DFT results

crystal	symmetry	case	theory	computed energy gap [eV]
Mg<sub>2</sub>PtAg<sub>3</sub>O<sub>6</sub>	-	slab model of the (010) surface, ~14 Å slab cut parallel to {11-20} of the hexagonal parent structure, with Ca occupying the outermost Mg sites	HISS	0.0
BaScAgS<sub>2</sub>Se(110)	Cmcm, No. 63	film thickness 7.7 Å	HISS	3.2